Computed values

Li8Nb2O9 (space group No. 2) | r2SCAN meta-GGA | electronic dielectric constant 3.66 | ε0 − ε∞ 16.1 | index of refraction 1.91 | Δn 0.057 | sub-gap reflectivity R 0.098 | αe 20.2 Å³ per formula unit
Ag6TaVS8 (space group P-4m2) | r2SCAN and r2SCAN+rVV10 | electronic dielectric constant 4.99 | ε0 − ε∞ 0.41 | index of refraction 2.23 | Δn 0.001 | sub-gap reflectivity R 0.145 | αe 57.9 Å³ per formula unit
BiCr(PO4)2 (space group P-3m1) | r2SCAN+U and HSE06 (remark: has imaginary modes) | electronic dielectric constant 3.66 | index of refraction 1.91 | Δn 0.004 | sub-gap reflectivity R 0.098 | αe 16.6 Å³ per formula unit | maximum polar LO phonon wavenumber 1170 cm^-1
Ca2SnTe3 (space group No. 71) | HSE06 hybrid DFT | electronic dielectric constant 10.4 | index of refraction 3.22 | Δn 0.860 | sub-gap reflectivity R 0.277 | αe 34.9 Å³ per formula unit
CuMnInTe3 (space group No. 8) | r2SCAN+rVV10 and PBEsol+U | electronic dielectric constant 10.9 | ε0 − ε∞ 2.21 | index of refraction 3.30 | Δn 0.078 | sub-gap reflectivity R 0.286 | αe 33.1 Å³ per formula unit
perovskite NdMnO3 | HSE06 hybrid DFT | electronic dielectric constant 5.20 | index of refraction 2.28 | Δn 0.093 | sub-gap reflectivity R 0.152 | αe 8.41 Å³ per formula unit
C4H20MnN2O10S2 (space group No. 2) | HSE06 hybrid DFT | electronic dielectric constant 2.49 | index of refraction 1.58 | Δn 0.052 | sub-gap reflectivity R 0.050 | αe 25.9 Å³ per formula unit
Na2LiAlP2 (space group No. 64) | HSE06 hybrid DFT | electronic dielectric constant 6.07 | index of refraction 2.46 | Δn 0.246 | sub-gap reflectivity R 0.179 | αe 16.9 Å³ per formula unit
As2S3 (space group R-3m) | HSE06 hybrid DFT | electronic dielectric constant 17.6 | index of refraction 4.19 | Δn 1.718 | sub-gap reflectivity R 0.378 | αe 20.6 Å³ per formula unit; vs experimental value: As2S3 (P21/c): electronic permittivity = 7.5; As2S3 (amorphous): refractive index = 2.4 (fiber glass); As2S3 (orpiment, P21/c): size of the birefringence = 0.62 (at 589 nm)
SrLu2O4 (space group Cmcm) | r2SCAN meta-GGA | electronic dielectric constant 3.93 | ε0 − ε∞ 13.5 | index of refraction 1.98 | Δn 0.085 | sub-gap reflectivity R 0.108 | αe 11.6 Å³ per formula unit
BiAlSe3 (space group No. 40) | r2SCAN and r2SCAN+rVV10 | electronic dielectric constant 7.56 | ε0 − ε∞ 7.72 | index of refraction 2.75 | Δn 0.497 | sub-gap reflectivity R 0.218 | αe 23.9 Å³ per formula unit
AgZnInTe3 (space group No. 8) | r2SCAN and r2SCAN+rVV10 | electronic dielectric constant 9.14 | ε0 − ε∞ 2.51 | index of refraction 3.02 | Δn 0.037 | sub-gap reflectivity R 0.253 | αe 33.1 Å³ per formula unit